Calculated properties

| Crystal | Space group | System | Theory | Result |
|---|---|---|---|---|
| LaYSi2O7 | C2 | C2 order with 100% unlike pairs | DFT-HSE06 | a-axis length 7.069 Å; b-axis length 9.173 Å; unit-cell edge length c 4.743 Å; ρ_calc 4.356 g/cm³; ⟨dNN⟩ 1.752 Å |
| CdHg3MgSe5 | Imm2 | under 3 GPa pressure | DFT-r2SCAN | a-axis length 4.284 Å; b-axis length 4.284 Å; unit-cell edge length c 29.75 Å; ρ_calc 6.892 g/cm³; ⟨dNN⟩ 2.595 Å; minimum first-shell coordination distance d_min of Cd 2.612 Å |